Calculated properties

Li2Ti3Pd2AuIn3 [Imm2] by HSEsol => formation enthalpy -0.51 eV per atom
Nb₂Ti₃CN₄ [C2/m] by r2SCAN => formation enthalpy -1.50 eV per atom
Hf3Zr4SiO16 [P-42m] by HSE06 => formation enthalpy -3.48 eV per atom
BePa₂B₁₀ [P4/mmm] by r2SCAN => formation enthalpy -0.49 eV per atom
Al₂BeGeN₄ [Pmn2₁] by HSE06 => formation enthalpy -1.08 eV per atom
Ru₅Ag₃Te₁₀ [P2₁/c] by r²SCAN+rVV10 => formation enthalpy -0.16 eV per atom
CrWO4 [P-1] by HSE06 => formation enthalpy -2.15 eV per atom
GeVO₃ [R3̄] by r²SCAN+U => formation enthalpy -2.04 eV per atom